Computed values

| compound | space group | functional | remark | mixing energy relative to ReFe and PtFe in the Pmma structure [meV atom⁻¹] |
|---|---|---|---|---|
| Fe₄PtRe₃ | Fmm2 | HISS | doubtful: it includes the strain energy of another functional's geometry | 421.1 |
| Fe₄Pt₃Re | Fmm2 | r2SCAN meta-GGA | not the ground state; doubtful: it includes the strain energy of another functional's geometry | 126.1 |